Calculated properties

When gallium replacing antimony in Pd6Ge2Sb (P31m) (1 in every 6 substituted) is calculated with r²SCAN+rVV10, the density of states within about 0.4 eV of the Fermi energy is 0.195 states/eV per atom.
When Pd3B (Pnma) is calculated with HSE06, the density of states within about 0.4 eV of the Fermi energy is 0.271 states/eV per atom.
We ran HISS on lanthanum replacing tantalum (6-fold site) in Ta4AlC3 MAX phase (x_La = 12.5%) and found that its density of states within about 0.4 eV of the Fermi energy is 0.199 states/eV per atom.
When CuZnCr4S8 (I-4m2) is calculated with BLYP, the density of states within about 0.4 eV of the Fermi energy is 0.313 states/eV per atom, the degree of spin polarisation around E_F is 87.17 % and the maximum spin magnetic moment on a single atom is 2.834 Bohr magnetons.
We ran PBEsol on Eu substituting for Sr in SrBiAs (C2/c) (1 in 10) and found that its density of states within about 0.4 eV of the Fermi energy is 0.525 states/eV per atom, its degree of spin polarisation around E_F is 34.58 %, its total spin moment m_s of the cell is 6.715 Bohr magnetons and its maximum spin magnetic moment on a single atom is 6.759 Bohr magnetons.
When the neutral hydrogen interstitial in YPdAs2 (C2/m) (periodic cell with 32 atoms) is calculated with LDA (remark: doubtful: the cells may differ in a second way, such as a distortion that only some of them made, so their differences needn't come from the stated change), the density of states within about 0.4 eV of the Fermi energy is 0.561 states/eV per atom.
We ran LDA on bismuth replacing selenium in NbW3S7Se (P3m1) (1 in every 4 substituted) and found that its density of states within about 0.4 eV of the Fermi energy is 0.157 states/eV per atom.
We ran vdW-DF-C09 on Hf3Zr5In2Bi2 (Imm2) and found that its density of states within about 0.4 eV of the Fermi energy is 0.848 states/eV per atom.
We ran WC on iron replacing nickel in CaNi2Cu4 (I4/mmm) (1 in every 8 substituted) and found that its density of states within about 0.4 eV of the Fermi energy is 0.624 states/eV per atom, its degree of spin polarisation around E_F is -18.17 %, its total spin moment m_s of the cell is 3.59 Bohr magnetons and its maximum spin magnetic moment on a single atom is 2.780 Bohr magnetons.
When Si7C (Pm) is calculated with AM05, the density of states within about 0.4 eV of the Fermi energy is 0.107 states/eV per atom.
When copper replacing palladium in Sc4Ru3Pd (P4/mmm) (1 in every 4 substituted) is calculated with r²SCAN, the density of states within about 0.4 eV of the Fermi energy is 0.500 states/eV per atom.
When Co2Pt3 (Fmmm) is calculated with PBEsol (remark: doubtful: it relaxed to a cell whose proportions differ from the given one's by over 8%), the density of states within about 0.4 eV of the Fermi energy is 1.090 states/eV per atom, the degree of spin polarisation around E_F is -46.90 %, the Hill shear modulus is 119.5 GPa, the Hill-averaged Young's modulus is 310.8 GPa, the elastic modulus C11 is 482.2 GPa and the elastic modulus C12 is 118.0 GPa.